Formula & Space group & Case & Method & Remark & Result \\
\hline
NbSi2 & P6222 & Ti on Nb's site & DFT-r2SCAN & - & Ω_rel (supercell size: 243 sites) -1.6 Å3; d_min(defect–Si) 2.59 Å; net atomic charge of the Ti defect atom from Bader analysis 1.28 e \\
reaction Ti(C2H5)Br3* + H* → TiBr3* + C2H6* on Al-terminated Al3Ti(110) & - & - & RPBE//rev-vdW-DF2 & this method puts whole depositions too far uphill; the program warned about an electronic state & reaction energy relative to isolated adsorbed species, without coadsorbate interactions -0.88 eV \\
gas-phase reaction [Zn(tBu)2]2 → 2 Zn(tBu)2 & - & - & ωB97M(2)//PBE0-D3(BJ) & not checked against measurements; the dimer is a loose pair & dissociation enthalpy ΔH at 298 K 35.9 kJ/mol \\
amorphous SiO2 surface with an OH density of 4.1 nm⁻² & - & MoO2Cl2 adsorbed on a full inhibitor layer of aniline (bound by aniline + OH* → C6H6N* + H2O; 3.4 per nm²), less one molecule per cell,, 1.45 nm² of surface per supercell & transition-state theory on HSE06-D3(BJ)//r2SCAN+rVV10 & not checked against measurements; one patch of a glass that a learned potential made; the slab has a lower form; with estimated vibrations & activation energy for molecular desorption from the Arrhenius equation at 400 °C 0.65 eV; log10 of the molecular desorption rate constant in s⁻¹ at 250 °C 11.0; log10 of the molecular desorption rate constant in s⁻¹ at 400 °C 12.4 \\
the gas-phase dissociation SiCl4(NHMe2) → SiCl3(NHMe2) + Cl & - & - & ωB97M-V//ωB97X-D3(BJ) & not checked against measurements & D_0 4.24 eV \\
W monomer at an A step (square microfacet) on Ru(0001) & - & - & r2SCAN+rVV10 & this method missed its lab check on barriers; the adatom is metastable, as it's lower once it enters or rearranges the surface; the slab's magnetism may be an artefact & Ed on the upper terrace (hop mechanism) 0.628 eV; migration barrier along the step bottom, by hopping 1.226 eV; activation energy for hopping down over the step edge, starting at the upper edge 1.307 eV; ES barrier for descent by hopping, E_saddle(step) − E_saddle(terrace) 0.986 eV; step-edge exchange barrier for downward transport, referenced to the adatom at the upper edge 0.332 eV; ES barrier for descent by exchange, E_saddle(step) − E_saddle(terrace) 0.011 eV \\
lanthanum-substituted HfO2 in the ferroelectric o-phase (Pca21) with a cation doping level of 6.25%, a compensating vacancy concentration of 1.56% of O sites and sequential dopant filling of adjacent (001) cation layers & - & Hf30La2O63 cell at zero stress, coherent polarization reversal via the tetragonal structure & DFT (LDA) & not checked against measurements; the tetragonal structure is distorted & switching barrier Eb 67.9 meV per formula unit; energy of the polarization-reversed state with respect to the starting state, for a fixed dopant arrangement 43.2 meV per formula unit; half the switched polarization along c 53.0 μC/cm² \\
the reaction NH3* + O* → NH2* + OH* on Si-terminated MnP-type RhSi(011) (axes b < a < c) & - & - & harmonic transition-state theory on optB88-vdW//rev-vdW-DF2 & the same calculation in rev-vdW-DF2 missed its lab check on barriers & base-10 logarithm of the per-site reverse rate constant in s⁻¹ at 300 °C and unit coverages 2.4 \\
m-HfO2 & - & O-site Te, O site with Hf coordination number 3 and average bond distance 2.08 Å, supercell moment 0 μB for charge 0, 1 μB for charge -1 & DFT-r2SCAN & this method missed its lab check & charge-state transition level (0/-) referenced to the VBM 4.54 eV; charge-state transition level (0/-) under the CBM 0.05 eV \\
CoCl2(10-14) surface & - & ligand transfer Cl* + HCOOH → HCOO* + HCl, which hands HCOO to a top Co atom (originally bonded to 5 Cl), periodic surface cell, 1.49 nm² in area & r2SCAN+rVV10 & - & transition-state Bader charge of the reacting Co atom 1.26 e; transition-state Bader charge of the reacting Cl atom -0.40 e; transition-state Bader charge of the reacting H atom 0.40 e; transition-state Bader charge of the reacting O atom -1.25 e \\
WC & P-6m2 & free-standing 0.97 nm diameter [10-10] nanowire, 36 atoms per repeat, as W18C18 & DFT-r2SCAN & a slightly lower magnetic state may exist & density of states at the Fermi level 0.427 states/(eV atom) \\
gaseous Al(C2H5)2(acac) & - & acac: acetylacetonate & PBE0-D3(BJ) & - & total dipole moment 4.23 D; HOMO energy -6.25 eV; computed HOMO–LUMO separation 4.36 eV; zero-point energy (ZPE) 638.0 kJ/mol; molar entropy in the standard state at 298 K 522 J/(mol K) \\